Simulation summary

compound; symmetry; system; method; remark; isotropic part of the ²⁵Mg hyperfine tensor [MHz]; anisotropic ²⁵Mg hyperfine coupling constant b (A∥ = a + 2b) [MHz]
MgO; Fm-3m; N on O's site next to N on O's site, charge +3, spin 1/2, about C2v symmetry, nucleus: Mg with 5 O at 1.97 to 2.13 Å and 1 N at 2.17 Å, 2.17 Å from the atom with the most spin, mean of 2 alike; HSE06; the isotropic part lacks core polarization; -5.70; -1.07